Calculated properties

Q: What does HSE06 give for the In_Ce defect in ceria (CeO2) (Fm-3m, cubic) (remark: this charge state isn't settled)?
A: The nearest-neighbor In-O distance (charge state +3) is 2.08 Å and the displacement of In from the lattice site in charge state +3 is 0.57 Å.

Task: estimate the HSE06 result for the In_Y defect in bixbyite Y2O3 (8a site, CN = 6 (O), d_avg = 2.28 Å) (remark: this charge state isn't settled).
Answer: nearest-neighbor In-O distance (charge state +2) 2.09 Å, displacement of In from the lattice site in charge state +2 0.35 Å, nearest-neighbor In-O distance (charge state 0) 2.23 Å, displacement of In from the lattice site in charge state 0 0.00 Å, nearest-neighbor In-O distance (charge state -2) 2.61 Å and displacement of In from the lattice site in charge state -2 0.34 Å